Calculated properties

HfSnGe2O8 [Cm]
functional: HSE06 hybrid DFT
average nearest-neighbor distance at the 6-coordinate Sn site: 2.051 Å

ordered SnS0.25Te0.75 [C2/m]
functional: r2SCAN meta-GGA
average nearest-neighbor distance at the 6-coordinate Sn site: 3.119 Å

Ga2SnTe4 [C2/m]
functional: GGA-PBEsol
average nearest-neighbor distance at the 6-coordinate Sn site: 3.041 Å

Sn3SeTe2 [C2/c]
functional: r2SCAN meta-GGA
average nearest-neighbor distance at the 6-coordinate Sn site: 3.131 Å

Rb2Li2SnO4 [C2/m]
functional: r2SCAN meta-GGA
average nearest-neighbor distance at the 6-coordinate Sn site: 2.136 Å

SnPtS2Se2 [Cm]
functional: rev-vdW-DF2
average nearest-neighbor distance at the 6-coordinate Sn site: 2.653 Å

ordered SnSe0.75S1.25 [Cm]
functional: rVV10
average nearest-neighbor distance at the 6-coordinate Sn site: 2.684 Å

Mg2SnGeO6 [C2/m]
functional: r2SCAN meta-GGA
average nearest-neighbor distance at the 6-coordinate Sn site: 2.060 Å

SrSnO3 (strontium tin oxide) [C2/m]
functional: r2SCAN meta-GGA
average nearest-neighbor distance at the 6-coordinate Sn site: 2.092 Å

Sn4S2SeTe [C2/m]
functional: r2SCAN meta-GGA
average nearest-neighbor distance at the 6-coordinate Sn site: 3.005 Å

Sn4SeTe7 [Cm]
functional: r2SCAN+rVV10
average nearest-neighbor distance at the 6-coordinate Sn site: 3.105 Å

K2Li2SnSe4 [C2/m]
functional: HSE06 hybrid DFT
average nearest-neighbor distance at the 6-coordinate Sn site: 2.759 Å

Sn7S2Se2Te3 [C2/m]
functional: r2SCAN meta-GGA
average nearest-neighbor distance at the 6-coordinate Sn site: 3.069 Å

Sn2TiSe6 [C2/m]
functional: rVV10
average nearest-neighbor distance at the 6-coordinate Sn site: 2.777 Å

SnBrI [C2/m]
functional: r2SCAN+rVV10
average nearest-neighbor distance at the 6-coordinate Sn site: 3.089 Å

ordered Ge0.5Sn0.5O2 [P2/c]
functional: r2SCAN meta-GGA
average nearest-neighbor distance at the 6-coordinate Sn site: 2.071 Å

SnTiSe2Te2 [P2/m]
functional: rVV10
average nearest-neighbor distance at the 6-coordinate Sn site: 2.875 Å

Hf2SnS4Se2 [Cm]
functional: r2SCAN+D3(BJ)
average nearest-neighbor distance at the 6-coordinate Sn site: 2.619 Å

W2SnS3Se3 [Cm]
functional: r2SCAN+D3(BJ)
average nearest-neighbor distance at the 6-coordinate Sn site: 2.618 Å

Mg3Zn3SnO8 [C2/m]
functional: r2SCAN meta-GGA
average nearest-neighbor distance at the 6-coordinate Sn site: 2.045 Å

Sn6Se5Te [C2/m]
functional: r2SCAN meta-GGA
average nearest-neighbor distance at the 6-coordinate Sn site: 3.039 Å

ordered SnSe0.6Te0.4 [C2/m]
functional: r2SCAN meta-GGA
average nearest-neighbor distance at the 6-coordinate Sn site: 3.084 Å

SnO2 (tin(IV) oxide) [C2/m]
functional: r2SCAN meta-GGA
average nearest-neighbor distance at the 6-coordinate Sn site: 2.072 Å

Zr2SnS6 [C2/m]
functional: r2SCAN+rVV10
average nearest-neighbor distance at the 6-coordinate Sn site: 2.577 Å